* VMn7C2 (P4/mmm, no. 123): DFT-LDA (remark: doubtful) net magnetic moment 0.02 μB/atom